Calculated properties

According to r²SCAN+rVV10, MgAs4 (space group #92) has a bulk modulus of 52 GPa.
According to r²SCAN, CsZn2Bi2 (space group #139) has a bulk modulus of 25 GPa.
According to r²SCAN, Sc3O4F (space group #63) has a bulk modulus of 134 GPa.
According to r²SCAN, CaNi2O4 (space group #62) has a bulk modulus of 193 GPa.
At the r²SCAN level, Mn3Fe3GaSiB (space group #174) shows a bulk modulus of 146 GPa.
At the r²SCAN level, HfNb2C3 (space group #164) shows a bulk modulus of 289 GPa.
At the r²SCAN level, ScMgRuSb (space group F-43m) shows a bulk modulus of 122 GPa.
According to r²SCAN, TlGa8Al3O17 (space group R3m) (no spin) has a bulk modulus of 162 GPa.
According to r²SCAN+rVV10, InSb2Se4Cl (space group #12) has a bulk modulus of 30 GPa.
According to r²SCAN, Ni2Be2Ga (space group #139) has a bulk modulus of 174 GPa.
According to r²SCAN+U, copper(II) oxide (CuO) (space group #14) has a bulk modulus of 144 GPa.
According to r²SCAN, Hf3B2O (space group #156) has a bulk modulus of 203 GPa.